Computed values

Calculations on MnIr2Ge (Fm-3m) with WC yield a density of states within about 0.2 eV of the Fermi energy of 0.609 states/eV per atom, a mean Fermi speed of 3.246 10⁵ m/s, a spin polarisation in the vicinity of the Fermi level of 10.44 % and a largest local spin magnetic moment μ_spin of 3.512 μ_B.

With SCAN, we obtain for Ta₂TiC (Cmmm) (using the ZrTa₂C cell parameters) a density of states within about 0.2 eV of the Fermi energy of 0.679 states/eV per atom and a mean Fermi speed of 3.226 10⁵ m/s.